At the r2SCAN+rVV10 level, tetragonal CdIn$_2$SnAs$_4$ (I$\bar{4}$) shows an energy of formation of -0.3 eV per atom.